Calculations on SrAgSb (space group P63/mmc) with r2SCAN and r2SCAN+rVV10 yield a static relative permittivity of 23.5.
Calculations on conduction electrons in 6H-RbZnF3 with HSE06 with spin–orbit coupling yield a largest ratio of power factor to scattering time at 300 K of 2.7 ×10¹⁰ W/(m K² s), a largest ratio of power factor to scattering time at 600 K of 8.4 ×10¹⁰ W/(m K² s) and a largest ratio of power factor to scattering time at 900 K of 15 ×10¹⁰ W/(m K² s).
With HSE06 with spin–orbit coupling, we obtain for valence-band holes in Ba4Mg(CN2)4F2 (space group P21/c) a thermopower S with 1e+18 carriers/cm³ at 300 K of 607 uV/K, a thermopower S with 1e+19 carriers/cm³ at 300 K of 411 uV/K, a thermopower S with 1e+20 carriers/cm³ at 300 K of 227 uV/K and a thermopower S with 1e+21 carriers/cm³ at 300 K of 79 uV/K.
Calculations on BeSnSb2 (space group I-42d) (T = 600 K) with r2SCAN+rVV10 yield a cubic anharmonic force as a percentage of the harmonic force at classical thermal displacements of 24, a percent of heat-carrying phonon scattering due to four-phonon processes of 15 and a percent of lattice heat conduction due to interband phonon tunneling of 1.
Calculations on Ba6SnNb4O18 (space group R-3m) (T = 600 K) with r²SCAN yield a phonon thermal conductivity (κph) of 1.8 W m⁻¹ K⁻¹, an isotope-pure lattice thermal conductivity (LTC) of 1.8 W m⁻¹ K⁻¹, a κ_lat (grain size 100 nm) of 1.6 W m⁻¹ K⁻¹, a lattice thermal diffusivity (D_lat) of 0.67 mm²/s, a volumetric heat capacity at constant volume of 2.71 MJ/(m³ K) and a specific-heat-weighted anharmonic phonon linewidth in percent of frequency of 5.3.
Calculations on LuYO3 (space group P63/mmc) with r²SCAN yield a nearest-neighbour bond length d(Lu–O) of 2.11 Å and a nearest-neighbour bond length d(Y–O) of 2.33 Å.
Calculations on K2NaFeO3 (space group Cmme) with HSE06 yield a high-frequency dielectric constant ε∞ of 3.00, an index of refraction (n) of 1.73, a n_max − n_min of 0.048, a below-gap reflectance of 0.072 and an αel of 10.9 Å³ per formula unit.
With HSE06 with spin–orbit coupling, we obtain for valence-band holes in ordered Hf0.5Ti0.5O2 (space group Cmmm) a thermopower S with 1e+18 carriers/cm³ at 900 K of 722 uV/K, a thermopower S with 1e+19 carriers/cm³ at 900 K of 523 uV/K, a thermopower S with 1e+20 carriers/cm³ at 900 K of 327 uV/K and a thermopower S with 1e+21 carriers/cm³ at 900 K of 152 uV/K.